DFT results

When GaSc4N5 [Immm, #71] is calculated with HSE06, the cell volume per atom is 11 Å³ per atom.
We ran WC on CuK2Rb3P2 [R-3m, #166] and found that its cell volume per atom is 30 Å³ per atom.